Compound, Theory, Remark, Adsorption energy from the free atom (negative if bound) [eV]
lone Cr ad-atom on Cu(111), r2SCAN+rVV10, this method missed its lab check on metal adatoms, -2.407
isolated Ta adatom on W(110) under 3% biaxial compressive strain, DFT-PBEsol, the same calculation in r2SCAN+rVV10 missed its lab check on metal adatoms, -7.800
lone In ad-atom on Ir(111), RPBE, the same calculation in r2SCAN+rVV10 missed its lab check on metal adatoms, -2.819
isolated Ti adatom on Pt(111) under 1.5% biaxial compressive strain, r2SCAN+rVV10, this method missed its lab check on metal adatoms; the program warned about an electronic state, -6.543
lone Nb ad-atom on Al(100), DFT-PBEsol, "the same calculation in r2SCAN+rVV10 missed its lab check on metal adatoms; the adatom is metastable, as it's lower once it enters or rearranges the surface; functionals disagree on its spin", -5.402